Calculated properties

- corner-site Si–N bond hydrolysis of Si(OH)-NH in the Si4(NH)6 cage (cluster representing silicon nitride, H substituents on the other corners, water as solvent, H3PO4 as promoter), 3 further explicit waters, etchant at 1 mol/L, associative path: LC-ωPBE-D3(BJ)/SMD//B3LYP-D4 (remark: this method missed its lab check) Gibbs free energy of the third intermediate (adduct) relative to the separated reactants at 25 °C -25.0 kJ/mol, relative Gibbs energy of TS4 (2 H transfers, 25 °C, separated reactants taken as zero) -26.7 kJ/mol, free energy of the adduct INT4 relative to the isolated reactants at 25 °C -36.2 kJ/mol, ΔG(INT5, adduct) at 25 °C relative to separated reactants -25.0 kJ/mol, free energy of the product complex with respect to the isolated reactants at 25 °C -115.9 kJ/mol
- Ge3≡Ge• dangling bond near the SiO2/Ge(001) interface, 1.1 Å into the Ge from interface 2, total charge 0, reaction: Ge• + H2 → Ge-H + H: r²SCAN+rVV10 (remark: one path at one site in one model; the end was held apart, and is no minimum; not checked against measurements) total-energy change from initial to final state 1.51 eV
- an isolated pair of neutral In and Os atoms, lowest electronic state found, the interaction energy over the bare nuclei's repulsion: scalar-relativistic r²SCAN (remark: not checked against measurements) screening function at r = 0.4 Å 0.0613, screening function at r = 0.45 Å 0.0477, screening function at r = 0.5 Å 0.0378, screening function at r = 0.6 Å 0.0248, screening function at r = 0.7 Å 0.0166, screening function at r = 0.8 Å 0.0111
- an adlayer of NH3 on Al-terminated Al3Ta(110), 1.4 nm² cell: harmonic free energies on optB88-vdW//rev-vdW-DF2 (remark: not checked against measurements; rough, and ignores reactions) θ_eq at 200 °C and 10 Pa NH3 0.0 per nm², θ_eq at 300 °C and 10 Pa NH3 0.0 per nm², θ_eq at 400 °C and 10 Pa NH3 0.0 per nm²
- methylated amorphous SiO2 as a model for SiOCH, with 2.8 Si–CH3 nm⁻² and 1.4 OH nm⁻², reaction [C5H8O2]H* + RuO4 → [C5H8O2]ORuO2(OH)* at a full inhibitor layer of pivalic acid (bound by tBuCOOH + OH* → C5H9O2* + H2O; 0.7 per nm²), 1.45 nm² cell: ωB97M-V//r²SCAN+rVV10 (remark: not checked against measurements; one patch of a glass that a learned potential made; the slab may have a lower form) energy change of reaction from isolated reactants to adsorbed products -2.57 eV
- amorphous In-Ga-O with In:Ga = 1:5, O atom (bonded to 3 Ga; 2.70 Å from the defect) at an O vacancy holding one H (charge +1; as H on metal; the missing O was bonded to 3 Ga; nearest metals Ga at 1.8 Å, Ga at 1.8 Å, Ga at 2.2 Å, Ga at 3.5 Å and Ga at 3.9 Å): r²SCAN (remark: such values missed their lab check; a learned potential made the glass) ¹⁷O QCC (C_Q) 5.08 MHz, quadrupolar asymmetry 0.40
- Ru(0001) (clean surface), reaction H2 → H* + H*, 1.01 nm² cell: optB88-vdW//r²SCAN+rVV10 (remark: r2SCAN+rVV10 missed its lab check on barriers) transition-state energy relative to the separated reactants -0.38 eV
- gas-phase reaction SiMe3(OMe) + H2O → SiMe3(OH) + MeOH: transition-state theory on r²SCAN-D4//PBE0-D3(BJ) (remark: not checked against measurements; the barrier from the reactants' complex may be much higher) lg(k′/s⁻¹) at 200 °C and 100 Pa coreactant partial pressure, pseudo-first-order -10.9, lg(k′/s⁻¹) at 300 °C and 100 Pa coreactant partial pressure, pseudo-first-order -8.7, lg(k′/s⁻¹) at 400 °C and 100 Pa coreactant partial pressure, pseudo-first-order -7.1
- isolated neutral H–Kr diatomic system, lowest electronic state found, head-on collision, by centre-of-mass energy: scalar-relativistic ωB97M-V (remark: not checked against measurements) r_min at 1 eV 1.776 Å, r_min at 3 eV 1.369 Å, r_min at 10 eV 0.992 Å, r_min at 30 eV 0.736 Å, r_min at 100 eV 0.4932 Å, r_min at 300 eV 0.3065 Å
- a-InGaZnO4 at a low density of 4.75 g/cm³, O atom (neighbours Ga at 1.85 Å (which has 4 O), Zn at 1.96 Å (4 O), In at 2.04 Å (5 O)), defect-free, quenched sample 4, 1 eV broadening, energy scale calibrated to ZnO's measured peak: r²SCAN with a full core hole (remark: such values missed their lab check; a learned potential made the glass) leading-edge position of the O K-edge XAS at σ_abs = 0.25 Mb 531.48 eV, center of mass of the O K-edge XAS spectrum between 528 and 548 eV 538.38 eV, 1st peak energy in O K-XANES (of 2 peaks) 535.2 eV, O K-edge NEXAFS peak energy (2nd peak out of 2) 539.3 eV
- (2×2) phase of fcc-site O on Ir(111) at 1/4 ML coverage, surface Ir atom (bonded to H and 9 Ir, and to Al of the adsorbate; 1.1 Å below the adsorbate-free surface's top heavy atom) beside reacted AlHMe2 (split into CH3Al (on Ir and O), H (on Ir) and CH3 (on O)), coverage 0.98 per nm²: PBEsol ΔSCF on r²SCAN+rVV10 geometries (remark: its lab check passed, but had no case like this; other products may be lower) iridium 4f7/2 electron binding energy below the Fermi level after calibration against a single experimental peak 60.54 eV, binding energy offset of the iridium 4f7/2 photoemission peak from the substrate's own peak -0.27 eV
- TiSi2 (titanium disilicide) [No. 70], sulfur interstitial, S takes a site of Si and pushes that atom out, under 1 bar of S2, if no compound forms: RPBE on rescaled r²SCAN geometries (remark: not checked against measurements) log10 of the sulfur solubility (atoms per host atom) at 100 °C -32.5, log10 of the sulfur solubility (atoms per host atom) at 400 °C -20.2, log10 of the sulfur solubility (atoms per host atom) at 800 °C -14.4
- bare α-Al2O3 (0001) substrate, surface Al atom (bonded to 3 O, and to S of the adsorbate; 0.3 Å above the adsorbate-free surface's top heavy atom) beside intact adsorbed MeSH, coverage 0.73 per nm²: r²SCAN ΔSCF on r²SCAN+rVV10 geometries (remark: its lab check passed, but had no case like this) binding energy offset of the aluminum 2p3/2 photoemission peak from the substrate's own peak -0.28 eV, Al 2p3/2 CLS in the initial-state approximation, relative to the substrate peak -0.51 eV, Al 2p3/2 core-level shift from the substrate line (final-state part only) 0.23 eV
- H3O⁺-mediated Si–O bond hydrolysis in Si(OSiH3)3–OSiH3 (SiO2 cluster model) in aqueous solution, 3 further explicit waters, etchant at 1 mol/L, associative path: ωB97M-V/SMD//B3LYP-D4 (remark: this method missed its lab check; the vibrations don't confirm a saddle; probably too high, as the hydronium must stay beside the bond) Gibbs energy of activation at 25 °C taken as the largest increase from the reactants or any preceding minimum 98.9 kJ/mol, log10 of the per-bond transition state theory rate in s⁻¹ at 25 °C in 1 M etchant -4.5, decimal logarithm of the second-order Eyring rate coefficient per bond in dm³ mol⁻¹ s⁻¹ at 25 °C and infinite dilution -4.5
- otherwise H-saturated Si(001)(2×1) containing rebonded SB steps, reaction Si2H6(g) → Si2H5* + H* (dissociative adsorption) at two neighbouring rebonded atoms at a step's foot (bare Si and bare Si), 4.73 nm² cell: rev-vdW-DF2//r²SCAN+rVV10 (remark: r2SCAN+rVV10 missed its lab check on barriers) E_a (relative to the adsorbed state) -0.06 eV, transition-state energy relative to the separated reactants -0.52 eV, activation energy of the reverse reaction 2.06 eV, overall barrier height, largest energy difference between any state and a later, higher one 0.00 eV
- Y in place of Hf paired with a vacancy of O at the 180° domain wall on (010) in polar orthorhombic (Pca21) HfO2, with the tetragonal pattern reversed and the polar layers in register, which is locally Pbca, charge +1, defect at (0, 0, 0) and (0.25, -0.25, -0.25) of the non-polar parent's cell, 3-fold O site, one defect per 53 Å² of wall: PBEsol on r²SCAN+rVV10 geometries (remark: not checked against measurements; the defect partly reverses its neighbours; the defect changes its form as the wall passes; uncorrected for its images' field, which can attract the wall) energy difference between the two domains (absolute value) 0.072 eV